Computed values

formula; symmetry; functional; atomic volume [Å3/atom]
hexagonal Sc6ZnTe2; #189; DFT (r2SCAN); 22